Simulation summary

At the PBEsol on HSE06 geometries level, zinc replacing zirconium (Zn_Zr) in baddeleyite (ZrO2) (charge -1, spin 1/2, about C1 symmetry, nucleus: Zr with 7 O at 2.08 to 2.20 Å, 2.08 Å from the atom with the most spin) (remark: this charge is never the stable one) shows a quadrupolar coupling constant of ⁹¹Zr of -35.1 MHz and a N↑ − N↓ in the atom's Voronoi cell of -0.015 electrons.